Simulation summary

compound & case & theory & remark & result \\
\hline
β-Si$_{3}$N$_{4}$(0001) (6.0 NH$_{2}$/nm², 6.0 NH/nm²) & surface N atom (bonded to 2 H and Si, and to C of the adsorbate; donating an H bond to N; 0.1 Å above the adsorbate-free surface's top heavy atom) beside intact adsorbed CH2, coverage 0.67 per nm² & r2SCAN on r2SCAN+rVV10 geometries & at best metastable, as a reacted form is lower & Bader effective charge of nitrogen in the ground state -1.45 e; q$_{Bader}$(N) with the core hole (hole charge included) -1.37 e \\
clean W(110) & reaction RuO4 → RuO3* + O* (dissociative adsorption), 1.13 nm² cell & rev-vdW-DF2//r2SCAN+rVV10 & r2SCAN+rVV10 missed its lab check on barriers; a higher saddle may lie on the way; a lower path may exist; a structure isn't fully relaxed; its electronic state is in doubt; other bonds change too; the path was followed in a higher electronic state; the saddle covers only a later part of the step & forward barrier from the beginning of the reaction path 3.52 eV \\
clean Si(100)-p(2×2) surface with asymmetric dimers & surface Si atom (bonded to 3 Si, and to O of the adsorbate; 0.5 Å below the adsorbate-free surface's top heavy atom) beside intact adsorbed MeOH, coverage 0.85 per nm² & r2SCAN on r2SCAN+rVV10 geometries & - & Bader effective charge of silicon in the ground state 0.13 e; q$_{Bader}$(Si) with the core hole (hole charge included) -0.58 e \\
(10$\bar{1}$0)-oriented 180° domain wall in Zn$_{0.833}$Ca$_{0.167}$O with the wurtzite structure & the zigzag inversion boundary IDB*, one random arrangement of 216 sites & PBEsol on r2SCAN+rVV10 geometries & not checked against measurements; the path didn't fully converge & average domain wall migration barrier per unit area for a one-step advance of a flat wall 198 mJ/m² \\
reaction Ru(CH2CHCH2)2(cod)(g) + 14 O2(g) → Ru(s) + 14 CO2(g) + 11 H2(g) & cod: 1,5-cyclooctadiene & ωB97M(2) with measured sublimation enthalpies & the same calculation in ωB97M-V missed its lab check & enthalpy change of the reaction at 298 K -57.80 eV \\
a-InGaZnO$_{4}$ at a low density of 5.53 g/cm³ & In atom (bonded to 6 O; 3.57 Å from the defect) at an O vacancy holding two H (charge 0; as two H on metals; the missing O was bonded to 3 In and 1 Ga; nearest metals Ga at 1.9 Å, In at 2.3 Å, In at 2.4 Å, In at 2.8 Å and In at 3.6 Å) & r2SCAN meta-GGA & such values missed their lab check, which had only other elements; a learned potential made the glass; includes a lasting rearrangement of the glass & ¹¹⁵In NQCC (C_Q) 98 MHz; asymmetry η$_{Q}$ of the quadrupole coupling tensor 0.79 \\
monoclinic hafnium(IV) oxide & Mo$_{\mathrm{Hf}}$, net spin 0 μB at charge +2 and 1 μB at charge +1 & HISS + one-dimensional multiphonon theory with HSE06 coupling & the host also self-traps holes; other routes probably dominate; depends on where the coupling is taken; such values missed their lab check badly, and real capture can be far faster & hole capture cross section by direct multiphonon emission at 300 K for the defect in charge state +1 2.6e-23 cm² \\
C adsorbed on free-standing single-layer InSe & - & rev-vdW-DF2 & the same atoms are lower as another defect; not checked against measurements & binding energy of the free neutral atom to the sheet (positive if bound) 2.64 eV \\